First-principles data

compound, space group, system, theory, remark, result
K2GaBC2, "C2/m, #12", -, SG4, -, volume 14 Å³/atom
LaGaOSe2, "Pbcm, #57", -, DFT-r2SCAN, doubtful, hole mass (harmonic mean over directions) 0.513 m_e
K2SrMgP2, "P-4m2, #115", -, DFT-HSE06, -, density 2.316 g/cm³; mean distance to the nearest neighbour 3.006 Å; lattice constant a 4.862 Å; lattice constant c 7.645 Å; mean distance from the Sr site to its 4 nearest neighbours 2.866 Å
Ru4Ni2Al3Ga3, "I4/mmm, #139", -, DFT-HSE06, -, formation energy -0.7 eV/atom
CsHO, Cmc21, -1.5% biaxial strain in the (001) plane, MACE-MPA-0 (machine-learned potential), -, volume 20 Å³/atom
GaAlB3N5, R3m, at 5 GPa, DFT-PBEsol, -, volume 8 Å³/atom
Sr3CaLi2, P4/mmm, -, DFT-HSE06, -, lowest optical phonon at the zone centre (negative if imaginary) 44.48 cm⁻¹
BaScAgS2Se, "Cmcm, #63", -, DFT-r2SCAN, -, electron effective mass 0.95 m_e